First-principles data

Within r²SCAN, Cu3Se2Te2V (No. 35) (at 300 K) is found to have a lattice heat conductivity of 6.1 W/(m·K), an isotope-pure lattice thermal conductivity (LTC) of 6.2 W/(m·K), a κL at 100 nm grain size of 3.1 W/(m·K), a lattice heat diffusivity of 3.7 mm²/s, an isochoric heat capacity per unit volume of 1.65 MJ/(m³ K) and a heat-capacity-weighted mean anharmonic linewidth relative to frequency (%) of 1.1.